First-principles data

| crystal | case | theory | remark | result |
|---|---|---|---|---|
| reaction C2H6* → 2 CH3* on Si/Ti-terminated C54-TiSi2(131) (axes a < b < c) | - | RPBE//rev-vdW-DF2 | not checked against measurements | ΔrE for separately adsorbed species 0.37 eV |
| loss of one H atom from adsorbed CH₃N to the surface, forming CH₂N* and H*, on Si-terminated MoSi₂(112) in the tetragonal phase | - | rev-vdW-DF2 | not checked against measurements | ΔrE for separately adsorbed species 0.27 eV |
| MoO₂Br₂* + Si* → MoO₂Br* + SiBr* step on the (321) surface of Mo | - | rev-vdW-DF2 | this method puts whole depositions too far uphill | ΔrE for separately adsorbed species 1.58 eV |
| Ru(0001)-(2×2)-O (0.25 ML, hcp sites) | reaction RuO4 → RuO3* + O*, cell footprint 1.01 nm² | RPBE//r2SCAN+rVV10 | not checked against measurements | reaction energy before product desorption, relative to the separated reactants -1.18 eV |
| hydroxylated monoclinic ZrO₂(1̄11) with 4.5 bridging OH nm⁻² | reaction Ru(tmm)(CO)3 → RuC7H6O3* (in which its C bonds to the surface's O; Ru(tmm)(CO)3 = tricarbonyl(trimethylenemethane)ruthenium), cell footprint 1.33 nm² | r2SCAN+rVV10 | not checked against measurements | energy change from isolated reactants to adsorbed products, surface annealed -0.58 eV |
| the reaction CHCHCHCHCHO* → CHCHCCHCHO* + H* on Cu(111) | - | RPBE//rev-vdW-DF2 | not checked against measurements | ΔrE for separately adsorbed species 0.47 eV |
| amorphous HfO₂ surface with an OH density of 6.7 nm⁻² | reaction PCl3 → PCl2* + Cl*, cell footprint 1.19 nm² | HSE06-D3(BJ)//r2SCAN+rVV10 | not checked against measurements; one patch of a glass that a learned potential made; other bonds change too | reaction energy before product desorption, relative to the separated reactants -2.26 eV |
| methylated amorphous SiO₂ as a model for SiOCH, with 2.8 Si–CH₃ nm⁻² and 1.4 OH nm⁻² | reaction O-H* + Ru(tmm)(CO)3 → O-Ru(CO)3(tmm·H)* (Ru(tmm)(CO)3 = tricarbonyl(trimethylenemethane)ruthenium) at a full inhibitor layer of (dimethylamino)dimethyl(3,3,3-trifluoropropyl)silane (bound by SiMe2(C2H4CF3)(NMe2) + H* → SiC5H10F3* + C2H7N; 0.7 per nm²), cell footprint 1.45 nm² | rev-vdW-DF2//r2SCAN+rVV10 | not checked against measurements; includes a rearrangement of the surface; one patch of a glass that a learned potential made; the slab may have a lower form | reaction energy before product desorption, relative to the separated reactants 0.64 eV |
| the reaction C2H4* → CH2CH* + H* on Si-terminated NiSi2(111) | - | optB88-vdW//rev-vdW-DF2 | not checked against measurements | ΔrE for separately adsorbed species 0.38 eV |
| loss of one H atom from adsorbed CH₃NH₂ to the Ir(111) surface, leaving CH₂NH₂* and H* | - | optB88-vdW//rev-vdW-DF2 | not checked against measurements | ΔrE for separately adsorbed species -0.10 eV |
| Si(100) 2×1 with both atoms of every dimer bearing one F | etch step (*Si)2(*SiF)Si• + Cl2(g) → (*Si)2(*SiF)SiCl + Cl(g) (the dangling bond taking Cl from Cl2), simulation cell with a 1.18 nm² cross-section parallel to the surface | HSE06-D3(BJ)//r2SCAN+rVV10 | not checked against measurements; other bonds change too; without the halogen atom's spin-orbit coupling | ΔE (separated reactants → separated products) -1.56 eV |
| elementary step AlClI* + * → AlI* + Cl* on Al₃Ta(110) with Al termination | - | RPBE//rev-vdW-DF2 | this method puts whole depositions too far uphill; the surface itself rearranges | ΔrE for separately adsorbed species 0.46 eV |